Computed values

Calculations on an isolated slab with 6 metal-atom layers built from bulk ferroelectric Pca21 ZrO2 in the (001) orientation (polar c axis, Cl⁻ adsorption on the positive face and H⁺ adsorption on the negative face, 1 of each per 27 Å² surface cell) with PBEsol on r2SCAN+rVV10 geometries (remark: not checked against measurements; sensitive to the arrangement of H) yield a vacuum level step across the film (positive-polarization side minus negative-polarization side) of 0.31 eV.
With HSE06 on r2SCAN+rVV10 geometries, we obtain for an isolated slab with 8 metal-atom layers built from bulk ferroelectric Pca21 HfO2 in the (101) orientation (polar c axis, OH⁻ groups added to the positive face and H⁺ ions to the negative face, 2 of each per 36 Å² surface cell) (remark: not checked against measurements; sensitive to the arrangement of H) a vacuum level step across the film (positive-polarization side minus negative-polarization side) of 0.00 eV and a change in ionization potential relative to the bare film (from the bulk VBM, averaged over both surfaces) of -1.50 eV.
Calculations on an isolated slab with 3 metal-atom layers built from bulk ferroelectric Pca21 Hf0.5Zr0.5O2 in the (111) orientation (c as the polar axis, Hf layers alternating with Zr layers, 45 Å² surface cell with 4 H2O added to each side and 1 H⁺ removed from the positive side and placed on the negative side) with LDA on r2SCAN+rVV10 geometries (remark: not checked against measurements; some molecules are loosely bound and turn easily; sensitive to the arrangement of H) yield a vacuum level step across the film (positive-polarization side minus negative-polarization side) of 0.81 eV.
Calculations on an unsupported (0001) nanosheet of 6 cation layers taken from the wurtzite polymorph of AlN (P6_3mc) (2×2 slab, positive and negative faces covered with OH⁻ and H⁺, respectively, at 4 per 33 Å² each) with r2SCAN on r2SCAN+rVV10 geometries (remark: not checked against measurements; unsure, as the film's gap is nearly or fully closed in r2SCAN+rVV10; sensitive to the arrangement of H) yield a vacuum level step across the film (positive-polarization side minus negative-polarization side) of 2.18 eV.